Computed values

At the HSE06 level, BaNiZrS3 [Cmcm, orthorhombic] shows a theoretical energy band gap of 0.31 eV.
At the HSE06 level, Cr$_{3}$VP$_{6}$O$_{24}$ [P1, no. 1] shows a theoretical energy band gap of 1.27 eV.
At the r2SCAN level, the magnesium silver germanide Mg$_{2}$AgGe [P4/mmm, no. 123] shows a theoretical energy band gap of 0.00 eV.
According to HSE06, the rubidium americium selenide RbAmSe$_{2}$ [R$\bar{3}$m, no. 166] has a theoretical energy band gap of 1.03 eV.
According to HSE06, the rubidium copper zirconium telluride Rb$_{2}$Cu$_{2}$ZrTe$_{4}$ [C222, no. 21] has a theoretical energy band gap of 1.84 eV.
According to HSE06, ScRa$_{2}$O$_{3}$F [I4mm, no. 107] has a theoretical energy band gap of 4.90 eV.
According to HSE06, Ac2MgGeO6 [P4/mmm] has a theoretical energy band gap of 5.13 eV.
According to r2SCAN+U+rVV10, the cesium lithium nickel iodide Cs$_{2}$LiNiI$_{6}$ [P$\bar{3}$m1, no. 164] has a theoretical energy band gap of 0.00 eV.
According to HSE06, the zirconium platinum germanide Zr$_{2}$PtGe$_{2}$ [C2/m, no. 12] has a theoretical energy band gap of 0.00 eV.
According to HSE06, the sodium cerium neptunium sulfide Na$_{3}$Ce$_{2}$NpS$_{6}$ [C2/m, no. 12] has a theoretical energy band gap of 2.05 eV.
At the HSE06 level, the lithium iridium copper germanide Li$_{4}$IrCuGe$_{2}$ [P$\bar{4}$m2, no. 115] shows a theoretical energy band gap of 0.00 eV.
According to HSE06, the cesium palladium bromide Cs$_{3}$Pd$_{2}$Br$_{7}$ [I4/mmm, no. 139] has a theoretical energy band gap of 1.23 eV.
At the r2SCAN level, LaHfCo6B4 [Pmmm] shows a theoretical energy band gap of 0.00 eV.
According to HSE06, Ag$_{3}$Cl$_{4}$F [Cc, no. 9] has a theoretical energy band gap of 0.98 eV.
According to r2SCAN+rVV10, MgHgI3 [C2/m] has a theoretical energy band gap of 1.88 eV.
At the r2SCAN level, SnGaAuPdBa [P4/nmm, no. 129] shows a theoretical energy band gap of 0.00 eV.